Simulation summary

[HISS] interstitial oxygen near the interface of amorphous Al2O3 on (-201) β-Ga2O3, 0.7 Å into the β-Ga2O3 from interface 1, bonded to 3 Ga at charge +1, bonded to 3 Ga at charge -2 (remark: one site in one model; shallow levels aren't counted; the defect moves or rebonds away from this site; its depth differs with its charge): stable charge with the Fermi level at the VBM of β-Ga2O3 = 1 e, stable charge with the Fermi level at the CBM of β-Ga2O3 = -2 e